According to rev-vdW-DF2, WMo3O8 (P-6m2) (-1% uniaxial strain along [1-100]) has a volume of 11.4 Å³ per atom.

According to r²SCAN, SiGe5N8 (Pm) (+0.75% biaxial strain in the (010) plane) has a lattice constant a of 8.028 Å, a lattice constant b of 3.042 Å, a lattice constant c of 8.044 Å, a density of 4.908 g/cm³, a mean distance to the nearest neighbour of 1.810 Å and a shortest distance from Si to its first shell of neighbours of 1.744 Å.

According to PBE+D3(BJ), tetragonal CdHgBr<sub>4</sub> (P-4m2) (-1% biaxial strain in the (001) plane) has an energy relative to the unstrained cell of 0.438 meV/atom and a mean in-plane stress, positive in tension of -0.187 GPa.

At the GGA-PBEsol level, tetragonal Ga<sub>3</sub>As<sub>2</sub>Sb (I-4m2) shows a volume of 24.6 Å³ per atom.

At the DFT-LDA level, tetragonal BiCoS<sub>3</sub> (P4mm) (+2% uniaxial strain along [001]) shows a density of states within about 0.2 eV of the Fermi level of 0.725 states/eV per atom and a uniaxial stress, positive in tension of 1.029 GPa.

At the TPSS level, FeNbO4 (I-4m2) (remark: not the ground state; doubtful) shows a density of states within about 0.2 eV of the Fermi level of 0.119 states/eV per atom and a spin polarisation near the Fermi level of -14.62 %.

According to PET-OMat-S (machine-learned potential), orthorhombic HgInGaSe<sub>4</sub> (Aem2) (remark: without LO-TO splitting) has a top optical phonon of 239 cm⁻¹.

According to GGA-PBEsol, Ge3Si5 (Cmm2) (-0.8% uniaxial strain along [010]) has a lowest optical phonon at the zone centre (negative if imaginary) of 82.68 cm⁻¹.

According to GGA-PBEsol, orthorhombic Ga<sub>4</sub>P<sub>3</sub>As (Amm2) (remark: doubtful) has a mean electronic relative permittivity of 11.28 and a long-wavelength refractive index (mean over directions) of 3.358.

According to GGA-PBEsol, orthorhombic In<sub>2</sub>GaP<sub>3</sub> (Imm2) has a volume of 23.5 Å³ per atom.

According to GGA-PBE, Co3InSnS2 (R-3m) (+3% biaxial strain in the (11-20) plane) has a volume of 16.5 Å³ per atom.

At the GGA-PBEsol level, Nb3W3Al2 (R32) shows a density of 11.45 g/cm³, a mean distance to the nearest neighbour of 2.593 Å, a lattice constant a of 7.146 Å, a lattice constant c of 8.701 Å and a mean distance from the W site to its 14 nearest neighbours of 2.927 Å.

At the DFT-LDA level, rhombohedral ScYAl<sub>2</sub>O<sub>6</sub> (R32) shows a computed smallest direct gap of 4.005 eV.

According to SevenNet-l3i5 (machine-learned potential), trigonal Hg<sub>2</sub>Cd<sub>4</sub>Se<sub>5</sub>Te (P3m1) has a lowest optical phonon at the zone centre (negative if imaginary) of 16.64 cm⁻¹.

According to GGA-PBE, tetragonal vanadium dioxide (VO<sub>2</sub>) (I4/m) has a lattice constant a of 10.12 Å, a lattice constant c of 2.853 Å, a density of 3.768 g/cm³, a mean distance to the nearest neighbour of 1.854 Å and a shortest distance from V to another atom of 1.840 Å. In experiments on VO2 (I4/m), a = 8.476, c = 3.824 Å (VO2 (A_H)). In experiments on VO2 (P21/c), the density is 4.65 g/cm³.

At the WC level, rhombohedral AgAsO<sub>3</sub> (R3m) shows an energy of formation of -0.41 eV per atom.

According to GGA-PBEsol, trigonal PtOTe (P3m1) has a density of states within about 0.2 eV of the Fermi level of 0.104 states/eV per atom.

At the GGA-PBEsol level, gamma-TiAl (P4/mmm) (remark: without LO-TO splitting) shows a top optical phonon of 312 cm⁻¹.

At the GGA-PBE level, LiNiO6Br (P312) (on the lattice of LiNiO6I) (remark: doubtful) shows a mean electronic relative permittivity of 7.565.

At the CHGNet 0.3.0 (machine-learned potential) level, orthorhombic PtNiSi<sub>2</sub> (Pmc2<sub>1</sub>) (+2.4% biaxial strain in the (010) plane, other dimensions held) shows an energy relative to the unstrained cell of 12.38 meV/atom and a mean in-plane stress, positive in tension of 5.994 GPa.

At the PW91 level, a sheet of bismuth triiodide (BiI<sub>3</sub>) shows a computed band gap of 2.57 eV.

According to MACE-MPA-0+D3(BJ) (machine-learned potential), monoclinic Bi<sub>2</sub>Sb<sub>2</sub>S<sub>3</sub>Te<sub>3</sub> (Cm) (+2% biaxial strain in the (010) plane) has a volume of 29.5 Å³ per atom.

According to DFT-LDA, Sn2SiS4 (P21/c) (+3% uniaxial strain along [010]) (remark: doubtful) has a mean electron mass of 0.81 electron masses.

According to r²SCAN, TaWReP3 (Cm) has a computed band gap of 0.00 eV.